DFT results

When MoSbTi(001) surface [I4/mmm] is calculated with r²SCAN (remark: on (001), O next to Ti, H to Sb), the E$_a$(H$_2$O(g) dissociative adsorption, r2SCAN) is 0.37 eV, the ΔE‡_diss(H$_2$O*, r²SCAN) is 1.19 eV, the H$_2$O dissociation TS energy (r2SCAN) is 0.37 eV and the dissociative chemisorption energy of H$_2$O with fragments on neighbouring sites at the r²SCAN level is -0.08 eV. When Co$_3$Ni$_3$Pt$_8$(001) surface [C2/m] is calculated with r²SCAN (remark: on (001), next to Pt), the E$_a$(H$_2$O(g) dissociative adsorption, r2SCAN) is 1.10 eV, the ΔE‡_diss(H$_2$O*, r²SCAN) is 1.36 eV, the H$_2$O dissociation TS energy (r2SCAN) is 1.10 eV and the dissociative chemisorption energy of H$_2$O with fragments on neighbouring sites at the r²SCAN level is 1.04 eV. When IrPRuSi(100) surface [P2$_1$/c] is calculated with r²SCAN (remark: on (100), O next to Ru, H to P), the E$_a$(H$_2$O(g) dissociative adsorption, r2SCAN) is 0.58 eV, the ΔE‡_diss(H$_2$O*, r²SCAN) is 0.85 eV and the H$_2$O dissociation TS energy (r2SCAN) is 0.58 eV. When the (111) surface of Ta3Al3C [Fd-3m] is calculated with r²SCAN (remark: on the Al side of (111), with the saddle 0.48 eV below the gas), the E$_a$(H$_2$O(g) dissociative adsorption, r2SCAN) is 0.00 eV. When B1 tantalum(IV) carbide(100) surface is calculated with r²SCAN (remark: on (100), with the saddle 0.02 eV below the gas), the E$_a$(H$_2$O(g) dissociative adsorption, r2SCAN) is 0.00 eV. We ran r²SCAN on MgPt$_3$SbTl(0001) surface [P6$_3$/mmc] (remark: on the MgSb side of (0001), nearest to Mg and Sb) and found that its E$_a$(H$_2$O(g) dissociative adsorption, r2SCAN) is 0.11 eV, its ΔE‡_diss(H$_2$O*, r²SCAN) is 1.02 eV and its H$_2$O dissociation TS energy (r2SCAN) is 0.11 eV. When Au$_2$NbRe$_2$TaTi$_2$(001) surface [Pmma] is calculated with r²SCAN (remark: on (001), next to Au), the E$_a$(H$_2$O(g) dissociative adsorption, r2SCAN) is 0.91 eV, the ΔE‡_diss(H$_2$O*, r²SCAN) is 1.21 eV, the H$_2$O dissociation TS energy (r2SCAN) is 0.91 eV and the dissociative chemisorption energy of H$_2$O with fragments on neighbouring sites at the r²SCAN level is 0.32 eV. When Al$_2$As$_{16}$In$_{12}$LiMgMn(111) surface [Fmm2] is calculated with r²SCAN (remark: on the MgIn2AlAs4 side of (111), with the saddle 0.55 eV below the gas), the E$_a$(H$_2$O(g) dissociative adsorption, r2SCAN) is 0.00 eV. We ran r²SCAN on CoPt$_5$ScSn(112) surface [P4/mmm] (remark: on (112), with the saddle 0.55 eV below the gas) and found that its E$_a$(H$_2$O(g) dissociative adsorption, r2SCAN) is 0.00 eV. We ran r²SCAN on Mo$_2$NbO$_6$(110) surface [P4$_2$/mnm] (remark: on (110), with the saddle 1.22 eV below the gas) and found that its E$_a$(H$_2$O(g) dissociative adsorption, r2SCAN) is 0.00 eV. We ran r²SCAN on PtRu$_3$(001) surface [Pmma] (remark: on (001), next to Pt) and found that its E$_a$(H$_2$O(g) dissociative adsorption, r2SCAN) is 0.54 eV, its ΔE‡_diss(H$_2$O*, r²SCAN) is 0.84 eV, its H$_2$O dissociation TS energy (r2SCAN) is 0.54 eV and its dissociative chemisorption energy of H$_2$O with fragments on neighbouring sites at the r²SCAN level is 0.36 eV. When C$_2$Nb$_2$Ta(01$\bar{1}$5) surface [R$\bar{3}$m] is calculated with r²SCAN (remark: on (01−15), with the saddle 0.50 eV below the gas), the E$_a$(H$_2$O(g) dissociative adsorption, r2SCAN) is 0.00 eV. We ran r²SCAN on MoN$_8$Ti$_7$(100) surface [Fm$\bar{3}$m] (remark: on the Ti3MoN4 side of (100), with the saddle 0.36 eV below the gas) and found that its E$_a$(H$_2$O(g) dissociative adsorption, r2SCAN) is 0.00 eV. We ran r²SCAN on AgLaO$_2$(01$\bar{1}$2) surface [R$\bar{3}$m] (remark: on (01−12), with the saddle 0.55 eV below the gas) and found that its E$_a$(H$_2$O(g) dissociative adsorption, r2SCAN) is 0.00 eV. We ran r²SCAN on C$_3$Hf$_8$N$_4$(001) surface [C2/m] (remark: on the Hf4CN3 side of (001), with the saddle 0.64 eV below the gas) and found that its E$_a$(H$_2$O(g) dissociative adsorption, r2SCAN) is 0.00 eV. We ran the study of a molecule's splitting in DFT (r2SCAN, on a path from the gas that only a learned potential relaxed) on Ge$_2$O$_{16}$Sr$_6$V$_3$(001) surface [I4/mmm] (remark: on (001)) and found that its E$_a$(H$_2$O(g) dissociative adsorption, r2SCAN) is 0.00 eV.